Calculated properties

Crystal; Case; Functional; Remark; NQCC C_Q for ¹⁷O [MHz]; η (EFG)
amorphous multicomponent oxide with In, Ga and Zn cations in a mole ratio of 2:1:3; O atom (bonded to 2 In and 2 Zn at 1.92 to 2.28 Å), pristine structure from quench run 5; r²SCAN; "such values missed their lab check; a learned potential made the glass"; 2.17; 0.69
amorphous multicomponent oxide with In, Ga and Zn cations in a mole ratio of 2:3:1; O atom (bonded to 3 Ga at 1.88 to 1.89 Å), pristine structure from quench run 3; r²SCAN; "such values missed their lab check; a learned potential made the glass"; 5.60; 0.30